| crystal | symmetry | theory | remark | energy of formation [eV/atom] | measured |
|---|---|---|---|---|---|
| trigonal ZrNbCSn | P-3m1 | DFT (LDA) | - | -0.70 | - |
| vacancy-ordered double perovskite Rb2WCl6 | Fm-3m | DFT (LDA) | - | -1.58 | formation enthalpy = -1429 kJ/mol (single crystal, 298 K) |
| orthorhombic Ba2SrAu | Amm2 | r2SCAN+SOC | - | -0.37 | - |
| monoclinic ReWS2Se2 | Cm | hybrid DFT (HSE06) | doubtful: it includes the strain energy of another functional's geometry | -0.49 | - |